Calculated properties

Cs2ZnSi in Cmcm, Cd substituting for Zn, 1 in 8
functional: rev-vdW-DF2
calculated largest Eg near the Fermi energy: 0.519 eV
calculated highest occupied to lowest unoccupied eigenvalue gap: 0.519 eV

Ti4VGa5 in P4/mmm
functional: DFT (PBEsol)
elastic constant C33: 208.8 GPa
elastic constant C44: 118.1 GPa
Poisson's ratio from the Hill-averaged bulk and shear moduli: 0.263
longitudinal sound velocity vl (polycrystalline): 5.987 km/s
polycrystalline shear wave velocity: 3.396 km/s
Debye characteristic temperature from elastic data: 458.4 K

(0001) hexagonal Rh3Ta surface in P63/mmc, hexagonal, 11.0 Å film
functional: r2SCAN meta-GGA
average nearest-neighbor distance: 2.638 angstrom
height difference between the highest and lowest nuclei in the film: 8.764 angstrom
min. internuclear distance: 2.590 angstrom

orthorhombic AlCrSe3 in Cmc21, orthorhombic, two-dimensional (2D) nanosheet, 2 layers
functional: r²SCAN+rVV10
E_vac − E_CBM: 5.1 eV